GGA-PBEsol predicts that AgScSe2 (No. 160) (uniaxial strain ∥ [0001]: +1.5%) (remark: doubtful) has a low-frequency dielectric constant of 20.
r²SCAN predicts that Br2Cl2Cs2Pt (No. 25) (under biaxial strain of -2% in the (001) plane) has a lowest zone-center optical phonon frequency (negative if imaginary) of 51.33 cm-1, a mean high-frequency relative permittivity of 2.702 and an isotropically averaged refractive index n(λ → ∞) of 1.644.
DFT-LDA predicts that GaPbIO6 (P312) (remark: doubtful: it includes the strain energy of another functional's geometry) has a formation energy from the elements of -1.4 eV/atom.
HSE predicts that CdMg4O6Zn (No. 164) has a calculated band gap Eg of 3.9 eV.